First-principles data

1. tetragonal InY₆La in No. 123: r²SCAN N(E_F) 0.72 per eV per atom
2. Hf2PdPt in Pmn21: r²SCAN N(E_F) 0.60 per eV per atom
3. tetragonal CuPt₃La₂Ge₄ in No. 115: r²SCAN N(E_F) 0.44 per eV per atom
4. orthorhombic AuV₃N in No. 65: r²SCAN N(E_F) 0.72 per eV per atom
5. orthorhombic RhMgLa in No. 62: r²SCAN N(E_F) 0.51 per eV per atom
6. hexagonal PtRu₃ in No. 187: r²SCAN N(E_F) 0.76 per eV per atom
7. monoclinic Bi₂Mg₅ in No. 15: r²SCAN+rVV10 N(E_F) 0.38 per eV per atom
8. tetragonal VZrGe in No. 139: r²SCAN N(E_F) 0.34 per eV per atom